Calculated properties

amorphous InGaZnO4, Ga atom (bonded to 4 O; 3.83 Å from the defect) at an O vacancy (charge +2; the missing O was bonded to 2 Ga and 1 Zn; nearest metals Ga at 2.3 Å, Zn at 2.6 Å, Ga at 3.0 Å, Ga at 3.4 Å and Zn at 3.4 Å) by DFT-r2SCAN (remark: such values missed their lab check; a learned potential made the glass) → quadrupole coupling C_Q of ⁷¹Ga 12.1 MHz, field-gradient asymmetry η 0.84